Calculated properties

At the optB88-vdW//rev-vdW-DF2 level, the MoN(a) → Mo(a) + N(a) dissociation step on the Mo(110) facet (remark: this method puts whole depositions too far uphill) shows an energy of reaction with all species adsorbed separately of 0.00 eV.
According to optB88-vdW//rev-vdW-DF2, the reaction SiCl* + H* → HCl* + Si* on Si-terminated tetragonal MoSi2(112) precovered with 14.5 O per nm² (surface cell area 1.24 nm²) (remark: not checked against measurements; the surface itself rearranges; the layer rearranges into a higher form than its reference, and a lower one may exist; the layer has a lower arrangement that the search missed; may include a further rebuilding of the surface) has an energy of reaction with all species adsorbed separately of 2.85 eV.
At the RPBE//rev-vdW-DF2 level, the reaction H2* → 2 H* on Si-terminated C54-TiSi2(111) (remark: not checked against measurements) shows an energy of reaction with all species adsorbed separately of -0.26 eV.
According to r²SCAN+rVV10//rev-vdW-DF2, *Al(CH3)2Cl → *Al(CH3)Cl + *CH3 on the Al-terminated (110) facet of Al3Ta (remark: this method puts whole depositions too far uphill) has an energy of reaction with all species adsorbed separately of 0.37 eV.